Simulation summary

amorphous Ga-Zn oxide (Ga:Zn = 1:2), O atom (bonded to 2 Ga and 1 Zn; 2.60 Å from the defect) at interstitial H (charge -1; as H on metal; nearest metals Zn at 1.7 Å, Zn at 1.7 Å, Zn at 2.6 Å, Ga at 2.6 Å and Zn at 3.4 Å)
functional: LAK on r²SCAN geometries
remark: such values missed their lab check; a learned potential made the glass; usually not the lowest form at this charge
oxygen-17 quadrupolar coupling C_Q: 4.30 MHz

amorphous In-Ga-Zn oxide (In:Ga:Zn = 2:1:1), O atom (bonded to 2 In and 1 Ga; 2.41 Å from the defect) at interstitial H (charge -1; as H on metal; nearest metals Ga at 1.5 Å, In at 2.3 Å, In at 2.9 Å, In at 3.1 Å and In at 3.3 Å)
functional: LAK on r²SCAN geometries
remark: such values missed their lab check; a learned potential made the glass; usually not the lowest form at this charge; includes a lasting rearrangement of the glass
oxygen-17 quadrupolar coupling C_Q: 5.52 MHz

reduced-density amorphous InGaZnO4 (ρ = 4.75 g cm⁻³), O atom (bonded to 1 In and 2 Zn; 3.60 Å from the defect) at an O vacancy holding one H (charge +1; as H on metal; the missing O was bonded to 2 In and 1 Ga; nearest metals Ga at 1.7 Å, In at 2.1 Å, Zn at 3.3 Å, In at 3.4 Å and In at 3.6 Å)
functional: r2SCAN
remark: such values missed their lab check; a learned potential made the glass; includes a lasting rearrangement of the glass
oxygen-17 quadrupolar coupling C_Q: 3.73 MHz
asymmetry ηQ of the quadrupole coupling tensor: 0.34

a-InGaO (In:Ga = 2:1), O atom (bonded to 4 In; to 3 In without the defect; 3.86 Å from the defect) at an O vacancy (charge 0; the missing O was bonded to 1 In and 2 Ga; nearest metals Ga at 2.0 Å, In at 2.1 Å, Ga at 2.3 Å, In at 2.4 Å and In at 3.2 Å)
functional: HSE06 on r²SCAN geometries
remark: such values missed their lab check; a learned potential made the glass; the sign means little, as η is near 1
oxygen-17 quadrupolar coupling C_Q: 1.65 MHz

a-InZnO (In:Zn = 1:3), O atom (of a hydroxyl; neighbours Zn at 2.07 Å (which has 4 O), Zn at 2.13 Å (4 O), Zn at 2.24 Å (4 O); H at 0.988 Å; 0.99 Å from the defect) at interstitial H (charge -1; as a hydroxyl; nearest metals Zn at 2.2 Å, Zn at 2.4 Å, Zn at 2.4 Å, Zn at 2.4 Å and Zn at 2.4 Å)
functional: HSE06 on r²SCAN geometries
remark: such values missed their lab check; a learned potential made the glass; it may ionize in a larger cell; metals trap two of the electrons, and in HSE06 such forms are almost never as stable as charge +1
oxygen-17 quadrupolar coupling C_Q: -5.02 MHz
asymmetry ηQ of the quadrupole coupling tensor: 0.54

amorphous In2O3, O atom (bonded to 3 In at 2.04 to 2.06 Å), defect-free quenched configuration #2
functional: r²SCAN with semicore states
remark: such values missed their lab check; a learned potential made the glass
oxygen-17 quadrupolar coupling C_Q: 5.41 MHz

a-In–Ga–Zn–O with cation ratio In:Ga:Zn = 5:1:3, O atom (bonded to 2 In and 2 Zn; 3.28 Å from the defect) at an O vacancy (charge 0; the missing O was bonded to 3 In and 1 Zn; nearest metals In at 1.7 Å, In at 1.8 Å, In at 2.7 Å, Zn at 2.7 Å and In at 3.6 Å)
functional: LAK on r²SCAN geometries
remark: such values missed their lab check; a learned potential made the glass
oxygen-17 quadrupolar coupling C_Q: 1.81 MHz

amorphous In-Ga-Zn oxide (In:Ga:Zn = 1:1:2), O atom (bonded to 1 In and 2 Ga; 3.42 Å from the defect) at an O vacancy (charge +2; the missing O was bonded to 1 In, 1 Ga and 2 Zn; nearest metals Zn at 2.4 Å, In at 2.4 Å, Zn at 2.6 Å, Ga at 2.8 Å and Ga at 3.6 Å)
functional: HSE06 on r²SCAN geometries
remark: such values missed their lab check; a learned potential made the glass; includes a lasting rearrangement of the glass
oxygen-17 quadrupolar coupling C_Q: 4.65 MHz

a-GaZnO (Ga:Zn = 2:1), O atom (bonded to 1 Ga and 2 Zn at 1.81 to 1.94 Å), defect-free quenched configuration #2
functional: r2SCAN
remark: such values missed their lab check; a learned potential made the glass
oxygen-17 quadrupolar coupling C_Q: -3.93 MHz
asymmetry ηQ of the quadrupole coupling tensor: 0.54

a-InGaO (In:Ga = 1:1), O atom (bonded to 1 In and 2 Ga; 1.95 Å from the defect) at interstitial H (charge +1; as a hydroxyl; nearest metals Ga at 2.4 Å, In at 2.7 Å, Ga at 3.0 Å, Ga at 3.0 Å and In at 3.1 Å)
functional: r2SCAN
remark: such values missed their lab check; a learned potential made the glass
oxygen-17 quadrupolar coupling C_Q: 4.65 MHz
asymmetry ηQ of the quadrupole coupling tensor: 0.44

amorphous Ga2O3, O atom (bonded to 3 Ga; 3.03 Å from the defect) at an O vacancy holding one H (charge +1; as H on metal; the missing O was bonded to 3 Ga; nearest metals Ga at 1.8 Å, Ga at 2.0 Å, Ga at 2.3 Å, Ga at 3.1 Å and Ga at 3.2 Å)
functional: r2SCAN
remark: such values missed their lab check; a learned potential made the glass
oxygen-17 quadrupolar coupling C_Q: 5.54 MHz
asymmetry ηQ of the quadrupole coupling tensor: 0.74

a-In–Ga–Zn–O with cation ratio In:Ga:Zn = 1:3:6, O atom (bonded to 1 Ga and 2 Zn at 1.80 to 1.99 Å), defect-free quenched configuration #2
functional: r²SCAN with semicore states
remark: such values missed their lab check; a learned potential made the glass
oxygen-17 quadrupolar coupling C_Q: 5.57 MHz

a-In–Ga–Zn–O with cation ratio In:Ga:Zn = 5:1:6, O atom (bonded to 2 In and 1 Zn; to 2 In and 2 Zn without the defect; 2.71 Å from the defect) at an O vacancy (charge 0; the missing O was bonded to 1 In and 3 Zn; nearest metals In at 1.5 Å, Zn at 1.5 Å, Zn at 2.4 Å, Zn at 2.9 Å and In at 3.5 Å)
functional: HSE06 on r²SCAN geometries
remark: such values missed their lab check; a learned potential made the glass; it may ionize in a larger cell
oxygen-17 quadrupolar coupling C_Q: 5.91 MHz

a-In–Ga–Zn–O with cation ratio In:Ga:Zn = 1:2:1, O atom (bonded to 2 In, 1 Ga and 1 Zn at 1.90 to 2.47 Å), defect-free quenched configuration #3
functional: r2SCAN
remark: such values missed their lab check; a learned potential made the glass
oxygen-17 quadrupolar coupling C_Q: 2.38 MHz
asymmetry ηQ of the quadrupole coupling tensor: 0.31

a-InGaO (In:Ga = 1:2), O atom (bonded to 2 In and 2 Ga at 1.83 to 2.24 Å), defect-free quenched configuration #2
functional: LAK on r²SCAN geometries
remark: such values missed their lab check; a learned potential made the glass
oxygen-17 quadrupolar coupling C_Q: -2.41 MHz

a-In–Ga–Zn–O with cation ratio In:Ga:Zn = 3:1:1, O atom (bonded to 2 In and 1 Ga; 3.80 Å from the defect) at an O vacancy holding one H (charge -1; as H on metal; the missing O was bonded to 2 In and 1 Zn; nearest metals Ga at 1.1 Å, Zn at 1.8 Å, Zn at 2.0 Å, In at 3.3 Å and Zn at 3.4 Å)
functional: HSE06 on r²SCAN geometries
remark: such values missed their lab check; a learned potential made the glass; it may ionize in a larger cell; metals trap two of the electrons, and in HSE06 such forms are almost never as stable as charge +1
oxygen-17 quadrupolar coupling C_Q: 3.11 MHz